DFT (PBE) run on orthorhombic tridymite (silicon(IV) oxide) in #20, under uniaxial strain of -1.5% in the [010] direction finished: energy relative to the unstrained cell = 0.723 meV/atom, uniaxial stress, positive in tension = -1.006 GPa
r2SCAN meta-GGA run on indium gallium telluride In3GaTe4 in #97, +3% biaxial strain in (110), no Poisson relaxation finished: energy relative to the unstrained cell = 10.24 meV/atom, mean in-plane stress, positive in tension = 1.630 GPa
rigid-ion Morse (force field) run on zirconium titanate in #65, -2.4% biaxial strain in (100), no Poisson relaxation finished: energy relative to the unstrained cell = 26.33 meV/atom, mean in-plane stress, positive in tension = -16.11 GPa
MACE-MPA-0 (machine-learned potential) run on zirconium titanium germanide ZrTiGe2 in #51, ε_biax = +1% in the (001) plane (remark: doubtful) finished: energy relative to the unstrained cell = 3.068 meV/atom, mean in-plane stress, positive in tension = 2.673 GPa